Computed values

Crystal & Case & Theory & Remark & Result \\
\hline
α-cristobalite SiO2(101) with 4.9 single silanols per nm² & C atom (in C3H9OSi; bonded to 3 H and O) of the adsorbed product of the step O-SiMe3* + H2O2 → O-SiMe2(OMe)* + H2O (earlier: SiMe3(NMe2) binds at O-H and loses NMe2 as HNMe2), coverage 0.61 per nm² & r2SCAN ΔSCF on r2SCAN+rVV10 geometries & its lab check passed, but had no case like this; the product may have lower forms & C 1s BE (vs. E$_{vac}$ of the adsorbate-free surface, one-point calibration to experiment) 292.22 eV \\
Si(100)-(2×1):Cl with Cl–Si–Si–Cl dimers & C atom (in C4H10AlO; bonded to 3 H and C; one of 2 alike) of reacted AlMe2(OiPr) (split into C4H10AlClO (with Cl from the slab, with no bond to the surface) and CH3 (on Si)), coverage 0.85 per nm² & HSE06 ΔSCF on r2SCAN+rVV10 geometries & its lab check passed, but had no case like this; other products may be lower & C 1s BE (vs. E$_{vac}$ of the adsorbate-free surface, one-point calibration to experiment) 289.46 eV \\
adsorbate-free Ir (111) facet & C atom (in C8H13Pt; bonded to H and 2 C, and to Ir of the surface; one of 2 alike) of the adsorbed product of the step Pt(MeCp)Me3 → Pt(MeCp)Me2* + Me*, coverage 0.98 per nm² & RPBE ΔSCF on r2SCAN+rVV10 geometries & its lab check passed, but had no case like this; the product may have lower forms & E$_B$(C 1s) (E$_F$ = 0, calibrated to one experimental line) 283.71 eV \\
adsorbate-free Mo (110) facet & C atom (in C4H10Al; bonded to 2 H, C and Al, and to Mo of the surface) of reacted AlEt3 (split into C4H10Al (on Mo) and C2H5 (on Mo)), coverage 0.89 per nm² & r2SCAN ΔSCF on r2SCAN+rVV10 geometries & its lab check passed, but had no case like this; other products may be lower & E$_B$(C 1s) (E$_F$ = 0, calibrated to one experimental line) 283.62 eV \\